Simulation summary

Compound; System; Theory; Remark; ΔETS vs. DB⁰ + HCl(g) [eV]
SiO₂ on Si₀.₇₅Ge₀.₂₅(001) pseudomorphic to Si; Si dangling bond (backed by two Si and one Ge, a model of the Pb1 centre) near the interface, 1.0 Å into the Si0.75Ge0.25 from interface 1, total charge 0, reaction: Si• + HCl → Si-Cl + H; HSE06 hybrid DFT; "one path at one site in one model; a route with other bond changes is lower; not checked against measurements"; 1.91